Computed values

Crystal & Space group & System & Theory & Result \\
\hline
AgNi$_3$As$_3$ & Pm, no. 6 & - & r2SCAN+rVV10 & mass density 8.27 g cm⁻³; formation energy with respect to competing phases 44 meV per atom; atomization energy per atom 4.10 eV/atom; density of states at the Fermi energy 0.43 per eV per atom \\
Co$_2$KTe$_2$ & Cmcm, no. 63 & - & r2SCAN meta-GGA & largest local moment 2.03 μ_B; J$_s$ 0.00 T; FM stabilisation energy against the most favourable competing order -43 meV per magnetic atom \\
Sn$_2$MgSb$_2$ & P1, no. 1 & - & r2SCAN+rVV10 & V/N 34.5 Å³ per atom \\
FeVSi & Pnma, no. 62 & double counting: fixed, bands: pbesol, kelvin: 600 & PBEsol+DMFT at 600 K with a fixed double counting, paramagnetic & DMFT gap in the paramagnetic phase 0.0 eV; m*/m$_{DFT}$ from DMFT 2.60; DMFT electronic specific heat coefficient per formula unit 34.5 mJ/(mol K²); maximum persistent local magnetic moment along one axis in the paramagnetic state (DMFT) 1.00 μ_B; largest unscreened (instantaneous) local moment along one axis within DMFT 1.90 μ_B \\